[rev-vdW-DF2] CH3I adsorbed on Si-terminated MnP-type RhSi(011) (axes b < a < c): shortest I-Rh distance (adsorbate I, surface Rh) = 2.83 Å, r(C–H) within the adsorbate = 1.09 Å, r(C–I) within the adsorbate = 2.19 Å